First-principles data

When a single Pd adatom at a B-type step on Pd(111) is calculated with transition-state theory on r2SCAN+rVV10 with PBEsol's prefactor (remark: this method missed its lab check on barriers; the slab's magnetism may be an artefact; only a scale, as the barrier is under 3 kT), the terrace hopping rate per path at 250 °C is 1e+11 s⁻¹ and the terrace hopping rate per path at 400 °C is 2e+11 s⁻¹. When a single Sb adatom at a densely packed step edge of V(110) is calculated with transition-state theory on PBEsol (remark: the same calculation in r2SCAN+rVV10 missed its lab check on barriers), the terrace hopping rate per path at 25 °C is 1.5e+10 s⁻¹ and the terrace hopping rate per path at 100 °C is 3.8e+10 s⁻¹.